amorphous In-Zn oxide (In:Zn = 1:5), Zn atom (bonded to 4 O; 3.58 Å from the defect) at an O vacancy holding one H (charge -1; as H on metal; the missing O was bonded to 2 In and 1 Zn; nearest metals In at 1.7 Å, Zn at 1.8 Å, In at 2.6 Å, Zn at 2.8 Å and In at 3.0 Å) by DFT (r2SCAN) (remark: such values missed their lab check; a learned potential made the glass; it may ionize in a larger cell; metals trap two of the electrons, and in HSE06 such forms are almost never as stable as charge +1) -> quadrupole coupling C_Q of ⁶⁷Zn 8.9 MHz, field-gradient asymmetry η 0.59
amorphous In-Zn-O with In:Zn = 1:2, Zn atom (neighbours O at 1.95, 1.96 and 2.02 Å; H at 1.62 Å; nearest metal Zn at 2.65 Å; 1.62 Å from the defect) at an O vacancy holding one H (charge -1; as H on metal; the missing O was bonded to 3 Zn; nearest metals Zn at 1.7 Å, Zn at 1.7 Å, Zn at 2.8 Å, Zn at 3.1 Å and In at 3.1 Å) by DFT (r2SCAN) (remark: such values missed their lab check; a learned potential made the glass; it may ionize in a larger cell; metals trap two of the electrons, and in HSE06 such forms are almost never as stable as charge +1; includes a lasting rearrangement of the glass) -> quadrupole coupling C_Q of ⁶⁷Zn 18.6 MHz, field-gradient asymmetry η 0.79
amorphous Ga-Zn-O with Ga:Zn = 1:5, Zn atom (bonded to 4 O; 3.84 Å from the defect) at interstitial H (charge -1; as a hydroxyl; nearest metals Zn at 2.3 Å, Zn at 2.5 Å, Zn at 2.8 Å, Zn at 3.0 Å and Zn at 3.4 Å) by LAK on r²SCAN geometries (remark: such values missed their lab check; a learned potential made the glass; metals trap two of the electrons, and in HSE06 such forms are almost never as stable as charge +1; includes a lasting rearrangement of the glass) -> quadrupole coupling C_Q of ⁶⁷Zn 20.6 MHz